transition-state theory on rev-vdW-DF2//r2SCAN+rVV10 gives the reaction [C4H9S]* + HfCl4 → Cl* + [C4H9S]HfCl3 at a full inhibitor layer of butanethiol (bound by BuSH → C4H9S* + ½ H2; 6.1 per nm²) on Cu(111) (clean surface) (1.48 nm² cell, gas at 10 Pa) (remark: not checked against measurements; from a constrained structure, not a true saddle; with estimated vibrations) a log10 of the forward rate constant from the adsorbed state (s⁻¹) at 250 °C of -24.1. transition-state theory on ωB97M-V//r2SCAN+rVV10 gives the reaction N-H* + butanal → N-(butanal·H)* on amorphous Si3N4 with surface densities of 4.3 NH2 and 4.3 NH per nm² (1.16 nm² cell, gas at 10 Pa) (remark: r2SCAN+rVV10 missed its lab check on sticking probabilities; its edge-sharing tetrahedra may be unusually reactive; one patch of a glass that a learned potential made; the slab has a lower form; with estimated vibrations) a log10 of the forward rate constant from the adsorbed state (s⁻¹) at 250 °C of 2.2. transition-state theory on ωB97M-V//r2SCAN+rVV10 predicts that the reaction O-[C3H9Si]* + Ru(EtCp)2 → O-Ru(EtCp)* + [C3H9Si]EtCp (Ru(EtCp)2 = bis(ethylcyclopentadienyl)ruthenium) at a full inhibitor layer of (dimethylamino)trimethylsilane (bound by SiMe3(NMe2) + H* → SiC3H9* + C2H7N; 2.5 per nm²) on α-cristobalite SiO2(101) slab terminated by single silanols at a coverage of 4.9 nm⁻² (1.63 nm² cell, gas at 10 Pa) (remark: not checked against measurements; from a constrained structure, not a true saddle; with estimated vibrations) has a log10 of the forward rate constant from the adsorbed state (s⁻¹) at 250 °C of -39.9. transition-state theory on optB88-vdW//r2SCAN+rVV10 gives the reaction [C2H3O2]* + MoO2Cl2 → Cl* + [C2H3O2]MoO2Cl at a full inhibitor layer of acetic acid (bound by AcOH + OH* → C2H3O2* + H2O; 3.4 per nm²), less one molecule per cell, on native oxide of tungsten, modeled as amorphous WO3 with 4.1 OH per nm² (1.46 nm² cell, gas at 10 Pa) (remark: not checked against measurements; from a constrained structure, not a true saddle; one patch of a glass that a learned potential made; with estimated vibrations) a log10 of the forward rate constant from the adsorbed state (s⁻¹) at 400 °C of -2.2.